TaSnSSe3 (Pm, no. 6), 2D sheet, layer number N = 1 / HSE06+D3(BJ) / calculated band-gap energy: 0.0 eV
Cu4InSb (copper indium antimonide) (F-43m, no. 216), Pb substitutional on Sb (Pb_Sb), 1 of 4 replaced / LDA / calculated energy of the lowest unoccupied state relative to the highest occupied state: 0.000 eV
LaRh4Sn6 (I-42m) / mBEEF (remark: doubtful: it includes the strain energy of another functional's geometry) / formation energy per atom: -0.7 eV atom⁻¹
Nb2W intermetallic (I4/mmm, no. 139), (0 0 1) surface, 14.6 Å thick film / HSE03 / near-Fermi-level density of states (DOS, window half-width ≈ 0.2 eV): 0.797 states/eV per atom